We ran GGA-PBE on CuPt-ordered InGaSb2 (P = 1.5 GPa) and found that its cell length a is 4.482 angstrom, its c-axis length is 22.01 angstrom, its ρ_calc is 5.570 g/cm^3, its average nearest-neighbor distance ⟨dNN⟩ is 2.705 angstrom, its d_min(Ga–first shell) is 2.659 angstrom and its first-shell Ga bond distance (max.) is 2.715 angstrom. When NiCuSe2S2 in P2/m, monoclinic (+1.5% axial strain in the [001] direction) is calculated with CHGNet 0.3.0 (machine-learned potential), the atomic volume is 17 A^3/atom. When InGa3Al2P6 in P-4m2, tetragonal is calculated with GW (G0W0 from PBE), the theoretical min. direct gap is 2.018 eV. When BaSrTiZrO6 in F-43m, cubic is calculated with HSE, the theoretical bandgap is 3.9 eV. We ran mBJ on Hf2SnSiO8 in Cmm2, orthorhombic (+1.5% isotropic strain within the (010) plane) and found that its hole effective mass (harmonic mean over directions) is 2.381 mₑ. When WTiO4 in I-4m2, tetragonal (P = 20 GPa) is calculated with GGA-PBEsol, the density of electronic states g(E) within roughly 0.2 eV on either side of the Fermi level is 0.239 states/eV per atom. When ZrPt3Se8 in C2/m (-1.5% uniaxial strain along [001]) is calculated with PBE+D3(BJ), the cell length a is 22.37 angstrom, the unit-cell parameter b is 3.765 angstrom, the c-axis length is 6.273 angstrom, the ρ_calc is 8.502 g/cm^3, the average nearest-neighbor distance ⟨dNN⟩ is 2.546 angstrom and the d_min(Pt–first shell) is 2.487 angstrom. When SnGe2N4 in Imma, orthorhombic (+0.75% isotropic strain within the (001) plane) is calculated with GGA-PBE, the hole effective mass (harmonic mean over directions) is 0.728 mₑ, the strain energy is 1.184 meV per atom and the average in-plane stress (σxx + σyy)/2 (tensile > 0) is 2.357 GPa. We ran GGA-PBEsol on titanite-type MnSi2O5 (ferromagnetic order) and found that its atomic volume is 10 A^3/atom. When Ge2Y2Te5 in P-3m1, trigonal is calculated with r²SCAN+rVV10, the ρ_calc is 5.736 g/cm^3, the average nearest-neighbor distance ⟨dNN⟩ is 2.981 angstrom, the cell length a is 4.298 angstrom, the c-axis length is 17.39 angstrom and the average nearest-neighbor distance at the 3-coordinate Y site is 2.959 angstrom. We ran PET-MAD-S 1.6 (machine-learned potential) on L10 CuNi (+2% axial strain in the [100] direction) and found that its minimum optical phonon frequency ω_min at the Γ point (imaginary modes negative) is 214.4 cm⁻¹. We ran r²SCAN on AlBNP in P3m1, trigonal (-1% isotropic strain within the (0001) plane) and found that its hole effective mass (harmonic mean over directions) is 0.375 mₑ, its strain energy is 3.463 meV per atom and its average in-plane stress (σxx + σyy)/2 (tensile > 0) is -4.810 GPa.